Calculated properties

Task: estimate the r2SCAN+rVV10 result for Ga2S3 (R-3m).
Answer: work function difference ΔΦ between the two faces of a free-standing layer 0.00 eV

Task: estimate the HSE06 hybrid DFT result for PbTi3O7 (P2_1/m).
Answer: computed smallest direct gap 3.63 eV

Task: estimate the HSE06 hybrid DFT result for V4GaN2 (Cmcm).
Answer: computed bandgap energy 0.00 eV

Task: estimate the r2SCAN+U result for Ba2CrWO6 (I4/mmm).
Answer: atomic volume 13.0 Å^3/atom

Task: estimate the r2SCAN+rVV10 result for NbGa31Sb8As24 (R3m).
Answer: calculated density 5.42 g/cm³, energy above the convex hull of competing phases 68 meV/atom, E_coh per atom 3.40 eV/atom and Fermi-level density of states 0.00 per eV per atom

Q: What does HSEsol give for Mg16Sn15SiAs16P16 (C2)?
A: The computed bandgap energy is 1.79 eV.

Task: estimate the HSE06 hybrid DFT result for CaAs2O6 (P-31m).
Answer: computed smallest direct gap 6.09 eV

Q: What does r2SCAN meta-GGA give for marcasite FeTe2 (Pnnm)?
A: The magnetic moment is 0.00 μB/atom.

Task: estimate the r2SCAN meta-GGA result for the (110) facet of Ca2PtN2 (I4/mmm).
Answer: surface energy σ 0.70 J/m^2

Task: estimate the r2SCAN meta-GGA result for HfNbB3 (Cmcm).
Answer: shear modulus G 231 GPa and Young modulus 537 GPa

Task: estimate the r2SCAN meta-GGA result for ScAg2In (Fm-3m).
Answer: shear modulus G 29 GPa and Young modulus 78 GPa

Q: What does r2SCAN+rVV10 give for In2GeSe (P2_1/m) (elements: metals)?
A: The formation energy E_f of the most favorable swap defect between two different elements is 0.32 eV.

Q: What does r2SCAN meta-GGA give for KAu4Sn2 (I4/mcm)?
A: The calculated density is 10.67 g/cm³, the energy above the convex hull of competing phases is 23 meV/atom, the E_coh per atom is 3.24 eV/atom and the Fermi-level density of states is 0.31 per eV per atom.

Q: What does HSE06 hybrid DFT give for AgZn2O(BO3) (P21/c)?
A: The computed smallest direct gap is 2.69 eV, the computed E_g (with SOC) is 2.62 eV, the calculated density is 4.63 g/cm³ and the energy above the convex hull of competing phases is 56 meV/atom.

Q: What does RPBE give for the (010) facet of Cu2HgGeSeS3 (Cm)?
A: The RPBE ΔE_ads(*H) is 0.47 eV.

Q: What does HSE06 hybrid DFT give for Ba15PbHf4Ti12O48 (Cm)?
A: The heat of formation is -3.23 eV/atom.